DFT results

MACE-MPA-0 (machine-learned potential) gives the neutral Pt_Co defect (next to 2 Co, 2 Pd and 6 Si) in Co2PtPdSi4 (cobalt platinum palladium silicide) in Pm (relative to the pure elements, supercell of 32 atoms) a formation energy of -0.2 eV.
revPBE+D3(BJ) predicts that a neutral Sn vacancy in cubic BaSnO3 in Pm-3m (40-atom cell, from the pure elements) has a formation energy of 9.7 eV.
PBEsol predicts that WMo2Si6 (tungsten molybdenum silicide) in Immm has an average DOS within approximately ±0.2 eV of the Fermi level of 0.084 states/eV per atom.
HSE06 gives AlBAs2(11-20) in R3m (film thickness 12.8 Å) an E_vac − E_VBM of 5.1 eV.
r2SCAN predicts that a 2D sheet of ordered InTe0.5S0.5 has a mean nearest-neighbour distance of 2.636 Å, a z_max − z_min of the atomic positions of 5.892 Å, an a-axis lattice constant of 4.118 Å, a b lattice parameter of 21.19 Å and an average nearest-neighbor distance around S (CN = 3) of 2.558 Å.
PBE gives a neutral Cu interstitial in spinel ZnIn2O4 in Fd-3m (28-atom cell) a max. displacement of host atoms of 1.282 Å.
PET-OMAD-S (machine-learned potential) predicts that PbGeSi6C6Sn2 in Pm has an E_form of 0.3 eV atom⁻¹.
PBE+D3(BJ) predicts that a neutral Mo vacancy in WMoS4 in R3m (24-atom cell) (remark: doubtful: the moment doesn't fit the electron count, so bands are partly filled on this k-mesh) has a total magnetic moment per cell of 1.84 μ_B and a highest spin magnetic moment among all atomic sites of 0.244 μ_B.
PBE+D3(BJ) gives a 2D sheet of Janus SnSSe (2 layers thick) (remark: doubtful) an E_vac − E_VBM of 6.4 eV.
PET-OMat-S (machine-learned potential) predicts that wurtzite Si0.5Ge0.5 has an E_form of 0.0 eV atom⁻¹.
vdW-DF2 gives the (110) surface plane of cubic diamond (C) (H-terminated 13.8 Å slab) an E_vac − E_VBM of 3.7 eV.
MEAM (force field) gives the (110) surface of L10 FeNi in P4/mmm (5.2 Å film) a surface energy γ of 2.1 J m-2.
r2SCAN predicts that Lu2S3 (lutetium sulfide) in R-3c (remark: doubtful) has a conduction-band effective mass of 0.91 m0.
PBEsol gives the (110) surface plane of CoNiSi4 (cobalt nickel silicide) in I4_1/amd (film thickness 7.5 Å) a WF of 5.0 eV.
PBEsol gives La3Ag3AuSn4 intermetallic in Cm an average DOS within approximately ±0.4 eV of the Fermi level of 0.303 states/eV per atom and a mixing energy relative to La3Ag4Sn4 and La3Au4Sn4 in the C2/m structure of -5.497 meV/atom.
rev-vdW-DF2 predicts that ordered SnSe0.375S0.625 in Cm has an E_form of -0.5 eV atom⁻¹.
PBEsol gives omega-phase Ti(0001) (film thickness 15.8 Å) a surface energy γ of 2.7 J m-2. In the lab, Ti (phase not stated) shows a mean surface energy of 1.69 J/m² (at melting point).
PBE gives the (10-10) surface plane of WTiC2 (tungsten titanium carbide) in R-3m (film thickness 5.3 Å) a surface energy γ of 3.1 J m-2.
HSE06@PBE predicts that beta-Ga2O3(100) (film thickness 11.9 Å) has an E_vac − E_VBM of 8.3 eV.
PBE gives cubic BaCl2 in Fm-3m a computed minimum vertical band gap of 5.612 eV.
MACE-MPA-0 (machine-learned potential) gives Sc2TaNbO8 (scandium tantalum niobium oxide) in C222 a K0 of 158 GPa.
PBE gives the neutral Vac_Sc defect (site 2 of 4) in ordered Sc0.75In0.25N in C2/m (supercell of 32 atoms) (remark: doubtful: the moment doesn't fit the electron count, so bands are partly filled on this k-mesh) a total magnetic moment per cell of 0.641 μ_B and a highest spin magnetic moment among all atomic sites of 0.203 μ_B.
SCAN predicts that CsScBr2Cl in P4/mmm has an E_form of -2.1 eV atom⁻¹.
PBE predicts that the (100) surface plane of LiLaBi2 intermetallic in P4/nmm (film thickness 9.1 Å) has an average DOS within approximately ±0.2 eV of the Fermi level of 0.425 states/eV per atom.